- AlN, Sc_{Al}–Ca_{Al} center, charge +1, spin 1, about Cs symmetry, nucleus: Al with 4 N at 1.85 to 1.94 Å, 1.94 Å from the atom with the most spin, mean of 2 alike: PBEsol on HSE06 geometries (remark: the isotropic part lacks core polarization) isotropic ²⁷Al HFCC -7.99 MHz, b(²⁷Al) = (A∥ − A_iso)/2 0.34 MHz